First-principles data

When Te_O in bixbyite indium oxide (charge +1, spin 1/2, about C1 symmetry, nucleus: In with 6 O at 2.13 to 2.22 Å, 5.51 Å from the atom with the most spin) is calculated with r2SCAN on HSE06 geometries (remark: this charge is never the stable one), the indium-115 quadrupole coupling constant eQV_zz/h is -102 MHz and the ∫(ρ↑ − ρ↓) dV over the atom's Voronoi cell is 0.003 electrons.